DFT results

compound & case & theory & remark & number of the slab's bonds left broken (between the atoms that remain, after relaxing) & number of new bonds in the slab (between the atoms that remain, after relaxing) \\
\hline
Si(100)-(2×1), with one H on each dimer atom, after adding 2.5 HCl per nm² & one impact of a neutral 25 eV Ar atom, incident along the normal, on a line that passes 0.89 Å from H 0.8 Å below the top and 0.40 Å from Si 2.1 Å below the top, slab at 0 K & PBEsol molecular dynamics & not checked against measurements; one trajectory, not a mean & 4 & 8 \\